{"compound": "monoclinic Li2GdSiN3", "space_group": "C2/m", "method": "r2SCAN meta-GGA", "volume per atom [A^3/atom]": 11.5}
{"compound": "tetragonal Hf3Os2Sn2", "space_group": "I4/mmm", "system": "(001) surface plane", "method": "r2SCAN meta-GGA", "electron work function [eV]": 4.99}
{"compound": "tetragonal Ni14RuZn5N4", "space_group": "P4/m", "method": "r2SCAN meta-GGA", "bulk modulus K [GPa]": 209}
{"compound": "rhombohedral NbAl12", "space_group": "R-3", "system": "(0001) surface plane", "method": "RPBE", "Ead of N using RPBE [eV]": -1.13}
{"compound": "Ag4(SO4)Te", "space_group": "P213", "system": "(100) surface", "method": "r2SCAN meta-GGA", "ionization potential (IP) [eV]": 6.20}
{"compound": "HfTi2N3", "space_group": "C2/m", "method": "r2SCAN meta-GGA", "theoretical density [g/cc]": 8.50, "ΔE vs. competing phases [meV atom⁻¹]": 26, "N(EF) [per eV per atom]": 0.36}
{"compound": "orthorhombic Ca5Pd24Ag3", "space_group": "Cmm2", "method": "r2SCAN meta-GGA", "ΔHf [eV atom⁻¹]": -0.32}
{"compound": "monoclinic CuNbO3", "space_group": "C2/m", "method": "r2SCAN+rVV10", "electron density-of-states effective mass [mₑ]": 11.79, "density of states effective mass of holes mdh [mₑ]": 18.83, "minimum energy separation to the next conduction band for states near the CBM [eV]": 0.40, "minimum directional electron effective mass [mₑ]": 1.54, "magnitude of the exchange splitting of the conduction band edge [eV]": 0.00, "interband spacing to the next-higher band at the electron band edge [eV]": 0.68}
{"compound": "InTiS2", "space_group": "R-3m", "system": "(0001) surface, slab: large", "method": "RPBE", "Ead of H using RPBE [eV]": 0.56, "OOH adsorption energy using the revised PBE functional of Hammer, Hansen and Nørskov [eV]": 3.63, "ΔE_H* − ΔE_OOH* from RPBE [eV]": -3.06}
{"compound": "monoclinic Pb2Ge(SeO3)4", "space_group": "P21/c", "method": "G0W0 with spin-orbit coupling", "calculated VBM–CBM gap [eV]": 5.25, "measured": "Pb2Ge(SeO3)4 (monoclinic): band gap = 4.1 eV"}
{"compound": "RhTaVO6", "space_group": "P42nm", "method": "r2SCAN+U", "G [GPa]": 105, "Young's modulus (Y) [GPa]": 277}
{"compound": "monoclinic Nb3W2Si3C", "space_group": "C2/m", "system": "(110) surface plane", "method": "r2SCAN+rVV10", "surface energy σ [J m-2]": 2.72}
{"compound": "orthorhombic Ra3GaN3", "space_group": "Cmcm", "method": "r2SCAN meta-GGA", "volume per atom [A^3/atom]": 23.7}
{"compound": "LaInSeS2", "space_group": "Pnma", "method": "r2SCAN+rVV10", "bulk modulus K [GPa]": 64}
{"compound": "cubic Mg7SnTe8", "space_group": "F-43m", "method": "r2SCAN meta-GGA", "net magnetization [Bohr magnetons per atom]": 0.00}
{"compound": "triclinic Mg7Be15In2Te24", "space_group": "P1", "method": "r2SCAN meta-GGA", "ΔHf [eV atom⁻¹]": -0.55}
{"compound": "monoclinic Co5Pt4Ga3", "space_group": "C2/m", "system": "(221) surface plane", "method": "r2SCAN meta-GGA", "electron work function [eV]": 4.88}
{"compound": "Sr2MgWO6", "space_group": "I4/m", "system": "(110) surface", "method": "r2SCAN+rVV10", "surface energy σ [J m-2]": 1.52}
{"compound": "orthorhombic KRh2O4", "space_group": "Pmmn", "method": "r2SCAN meta-GGA", "ΔHf [eV atom⁻¹]": -1.19}
{"compound": "hexagonal Mg2Fe3Ni9P7", "space_group": "P-6", "system": "(10-10) surface plane", "method": "RPBE", "Ead of C using RPBE [eV]": 2.14, "Ead of O using RPBE [eV]": -0.64, "difference in energy of adsorption (C minus O) at the GGA-RPBE level [eV]": 2.78}
{"compound": "tetragonal Ag2BiO4", "space_group": "I41/a", "method": "r2SCAN meta-GGA", "remark": "the magnetic order is undecided", "net magnetization [Bohr magnetons per atom]": 0.06}
{"compound": "monoclinic Bi2ZnSnO8", "space_group": "C2/c", "method": "r2SCAN meta-GGA", "G [GPa]": 62, "Young's modulus (Y) [GPa]": 164}
{"compound": "monoclinic Be2Te3O8", "space_group": "C2/c", "method": "HSE06 hybrid DFT", "calculated VBM–CBM gap [eV]": 4.62}
{"compound": "NaLi7Zn4Ge4Se8S8", "space_group": "P1", "method": "HSE06 hybrid DFT", "calculated VBM–CBM gap [eV]": 2.97}